First-principles data

At the optB88-vdW//rev-vdW-DF2 level, adsorbed Br atom on Br-precovered Mo(321), precoverage 7.2 × 10¹⁴ cm⁻² (1.11 nm² cell) (remark: the same calculation in rev-vdW-DF2 missed its lab check on clean surfaces) shows a surface binding energy of the adsorbate, E_b (negative if bound) of -3.30 eV and a change in adsorbate binding energy from the clean surface (positive = weakened, negative = strengthened) of 0.94 eV.